Calculated properties

Mo3N4W (P2/m, no. 10), -1.2% equibiaxial strain in (010) / r2SCAN / largest Mo–ligand distance in the first coordination shell: 2.176 Å / out-of-plane strain ε⊥ for the (010) orientation: 0.926 %
Mo2N4WZr (P2/m, no. 10), external pressure of 4.5 GPa / r2SCAN / largest Mo–ligand distance in the first coordination shell: 2.219 Å / dilatation ΔV/V: -1.302 %
MoO6W (Cmm2, no. 35), uniaxial strain ∥ [010]: +0.5% / PBE / largest Mo–ligand distance in the first coordination shell: 1.794 Å / strain averaged over the two transverse directions: -0.201 %
Mo3S8W (Imm2, no. 44), +0.5% equibiaxial strain in (010) / PBE+D3(BJ) / largest Mo–ligand distance in the first coordination shell: 2.410 Å / out-of-plane strain ε⊥ for the (010) orientation: -0.164 %
MoN5W4 (Amm2, no. 38), uniaxial strain ∥ [010]: +2% / PBE / largest Mo–ligand distance in the first coordination shell: 2.233 Å / strain averaged over the two transverse directions: -0.457 %
MoTe4W (P21/m, no. 11), -1.6% equibiaxial strain in (001) / PBE+D3(BJ) / largest Mo–ligand distance in the first coordination shell: 2.826 Å / out-of-plane strain ε⊥ for the (001) orientation: 2.787 %
MoS4Sn (Imma, no. 74), external pressure of 1 GPa / PBEsol / largest Mo–ligand distance in the first coordination shell: 2.415 Å / dilatation ΔV/V: -2.828 %